Calculated properties

DFT-r2SCAN predicts that monoclinic Ni6Ba8N7 in No. 15 has a bulk modulus B0 of 60 GPa.
DFT-r2SCAN predicts that tetragonal ZrOS in P4/nmm has a bulk modulus B0 of 179 GPa.
r2SCAN+rVV10 gives cubic MnY2Se4 in No. 227 a bulk modulus B0 of 60 GPa.
r2SCAN+rVV10 gives triclinic C24H28B2CaN16O2 in No. 2 a bulk modulus B0 of 14 GPa.
DFT-r2SCAN gives cubic Ga6PdY2 in No. 225 a bulk modulus B0 of 92 GPa.
DFT-r2SCAN gives trigonal Ta2N in No. 162 a bulk modulus B0 of 302 GPa. When Ta2N (phase not stated) is measured, the bulk modulus is 360 GPa.
DFT-r2SCAN predicts that tetragonal AgSrF4 in No. 88 has a bulk modulus B0 of 54 GPa.
DFT-r2SCAN gives orthorhombic Ga2Ti5As in No. 38 a bulk modulus B0 of 134 GPa.
DFT-r2SCAN gives Ca2CuGa in P21/m a bulk modulus B0 of 39 GPa.
DFT-r2SCAN gives LaNb2N3 in Immm a bulk modulus B0 of 228 GPa.
DFT-r2SCAN predicts that HfTiPd4Zn2 in P4/mmm has a bulk modulus B0 of 166 GPa.
DFT-r2SCAN predicts that tetragonal Fe6Ca2P5 in No. 139 has a bulk modulus B0 of 67 GPa.